r²SCAN+rVV10 predicts that the AcBbA BcCaB → AcBbA CaAbC slide of an α-In2Se3-type In2S3 bilayer, upper layer fourfold side down, lower fourfold side up (under a vertical pressure of 4 GPa, sites lettered from the bottom, anions in capitals) (remark: not checked against measurements) has a magnitude of the electrostatic potential step across a lone α-In2Se3-type In2S3 layer on this lattice of 1.64 V.